Computed values

amorphous Ga₂O₃, Ga atom (bonded to 5 O; 2.91 Å from the defect) (the lower in coupling of 2 such) at an O vacancy holding two H (charge 0; as two H on metals; the missing O was bonded to 3 Ga; nearest metals Ga at 1.6 Å, Ga at 1.8 Å, Ga at 2.7 Å, Ga at 2.8 Å and Ga at 3.4 Å) by r²SCAN (remark: such values missed their lab check; a learned potential made the glass) -> ⁷¹Ga quadrupolar coupling constant C_Q -12.6 MHz, EFG tensor asymmetry 0.65
amorphous InGaZnO₄, Ga atom (bonded to 5 O; 3.17 Å from the defect) at an O vacancy (charge +2; the missing O was bonded to 2 In, 1 Ga and 1 Zn; nearest metals In at 2.3 Å, In at 2.3 Å, Zn at 2.5 Å, Ga at 2.9 Å and Ga at 3.2 Å) by HSE06 on r2SCAN geometries (remark: such values missed their lab check; a learned potential made the glass) -> ⁷¹Ga quadrupolar coupling constant C_Q -15.4 MHz
amorphous gallium zinc oxide with an atomic Ga:Zn ratio of 5:1, Ga atom (with a share of the trapped electrons; neighbours O at 1.86, 1.90 and 1.93 Å; nearest metal Ga at 2.80 Å; 1.54 Å from the defect) at an O vacancy (charge 0; the missing O was bonded to 2 Ga and 2 Zn; nearest metals Ga at 1.5 Å, Ga at 1.7 Å, Zn at 2.5 Å, Zn at 2.6 Å and Ga at 3.3 Å) by HSE06 on r2SCAN geometries (remark: such values missed their lab check; a learned potential made the glass; the sign means little, as η is near 1) -> ⁷¹Ga quadrupolar coupling constant C_Q -12.1 MHz, EFG tensor asymmetry 0.88
a-InGaZnO (In:Ga:Zn = 4:2:3), Ga atom (bonded to 4 O at 1.83 to 1.92 Å), defect-free, melt-quenched sample 6 by r2SCAN with semicore states (remark: such values missed their lab check; a learned potential made the glass) -> ⁷¹Ga quadrupolar coupling constant C_Q 22.1 MHz